Calculated properties

* La3Ni3Si (space group C2/m): r2SCAN mean La Bader volume 24.6 Å3, mean Ni Bader volume 20.4 Å3, mean Si Bader volume 18.6 Å3
* MgSc6Se8 (space group Fm-3m): HSE06 computed VBM–CBM gap 0.00 eV
* I6O18SnSr (space group R-3), Sn-119 Moessbauer spectrometry: r2SCAN δIS (Sn, rel. to CaSnO3 or SnO2) 0.08 mm/s, tin quadrupole splitting Δ 0.09 mm/s, main component Vzz of the EFG tensor at Sn -1.10 ×10²¹ V/m², EFG asymmetry (Sn) 0.00
* C6H4CoN4O2 (space group P212121): r2SCAN+rVV10 C11 19.5 GPa, C12 13.5 GPa, C13 11.6 GPa, C22 13.2 GPa, C23 13.0 GPa, C33 94.1 GPa
* Mo2NiPd8 (space group C2/m): r2SCAN volume per atom 14.6 Å3/atom
* Am2O7SrTi2 (space group I4/mmm): r2SCAN+U computed VBM–CBM gap 0.00 eV
* B6Mg2Mn (space group Pbam): r2SCAN avg. Bader charge (Mg) 1.70 e, avg. Bader charge (Mn) 0.75 e, avg. Bader charge (B) -0.69 e
* Sr4N2ClF (space group R-3m): r2SCAN shifted to the HSE06 gap E_onset (direct absorption, α = 1/μm) 2.88 eV, computed absorption onset relative to the band gap 0.16 eV, E_onset (direct absorption, α = 10/μm) 3.17 eV, α_dir(589 nm) 0.00 per μm, theoretical maximum power conversion efficiency of a 0.5 μm thick solar cell from direct absorption 5.7 %